DFT results

Formula; Space group; Functional; Energy relative to the composition-weighted average of BeZnPb2P2As2 and BeZnPb2Sb2As2 in their P1 forms [meV per atom]
BeZnPb2SbPAs2; P1; HSE; 12.99